Task: estimate the r2SCAN result for Mg2Zn2Al (P4/mbm).
Answer: unscreened plasma frequency 7.62 eV, √⟨v_F²⟩ 11.3 ×10⁵ m/s, ρ0λ product 10.0 ×10⁻¹⁶ Ω m², ħω_p,min 7.19 eV, ħω_p (max) 8.42 eV and resistivity–mean free path product along the best axis 8.59 ×10⁻¹⁶ Ω m²

Task: estimate the r2SCAN result for rhombohedral BaCaZn17 (R3m).
Answer: unscreened plasma frequency 4.02 eV, √⟨v_F²⟩ 5.50 ×10⁵ m/s, ρ0λ product 18.3 ×10⁻¹⁶ Ω m², ħω_p,min 4.01 eV, ħω_p (max) 4.03 eV and resistivity–mean free path product along the best axis 18.2 ×10⁻¹⁶ Ω m²

Q: What does r2SCAN give for TiCuAuGa (F-43m)?
A: The unscreened plasma frequency is 4.29 eV, the √⟨v_F²⟩ is 4.74 ×10⁵ m/s and the ρ0λ product is 13.8 ×10⁻¹⁶ Ω m².

Q: What does r2SCAN give for Ca8Cu2Ga (Cm)?
A: The unscreened plasma frequency is 2.19 eV, the √⟨v_F²⟩ is 3.12 ×10⁵ m/s, the ρ0λ product is 33.9 ×10⁻¹⁶ Ω m², the ħω_p,min is 1.98 eV, the ħω_p (max) is 2.29 eV and the resistivity–mean free path product along the best axis is 31.5 ×10⁻¹⁶ Ω m².

Q: What does r2SCAN give for monoclinic GePd4Sr (C2/m)?
A: The unscreened plasma frequency is 3.28 eV, the √⟨v_F²⟩ is 3.91 ×10⁵ m/s, the ρ0λ product is 19.4 ×10⁻¹⁶ Ω m², the ħω_p,min is 2.91 eV, the ħω_p (max) is 3.87 eV and the resistivity–mean free path product along the best axis is 14.5 ×10⁻¹⁶ Ω m².

Q: What does r2SCAN give for trigonal Ga4Pd2Pt2Sr3 (P-3m1)?
A: The unscreened plasma frequency is 5.12 eV, the √⟨v_F²⟩ is 6.75 ×10⁵ m/s, the ρ0λ product is 14.0 ×10⁻¹⁶ Ω m², the ħω_p,min is 3.97 eV, the ħω_p (max) is 5.60 eV and the resistivity–mean free path product along the best axis is 11.7 ×10⁻¹⁶ Ω m².

Q: What does r2SCAN give for Ni9SnSi2 (P4/mmm)?
A: The unscreened plasma frequency is 1.92 eV, the √⟨v_F²⟩ is 1.93 ×10⁵ m/s, the ρ0λ product is 30.8 ×10⁻¹⁶ Ω m², the ħω_p,min is 1.60 eV, the ħω_p (max) is 2.07 eV and the resistivity–mean free path product along the best axis is 26.9 ×10⁻¹⁶ Ω m².

Q: What does r2SCAN give for monoclinic C4Ca4NNi3 (C2/m)?
A: The unscreened plasma frequency is 1.56 eV, the √⟨v_F²⟩ is 2.27 ×10⁵ m/s, the ρ0λ product is 51.6 ×10⁻¹⁶ Ω m², the ħω_p,min is 1.09 eV, the ħω_p (max) is 2.06 eV and the resistivity–mean free path product along the best axis is 31.6 ×10⁻¹⁶ Ω m².